First-principles data

Within MACE-MPA-0+D3(BJ) (machine-learned potential), a 2D sheet of InGaSSe (P6$_3$mc) (1 layer) is found to have a cleaving energy of 0.32 J/m².
Within rev-vdW-DF2, a 2D sheet of 4H-NbSe$_2$ (4 layers) (remark: doubtful: the k-mesh, or the interpolation on it, may be too coarse) is found to have a cleaving energy of 0.44 J/m².